Calculations on Co2 Cu1 Ge3 in P21 with r²SCAN yield an E_form of 0.12 eV atom⁻¹.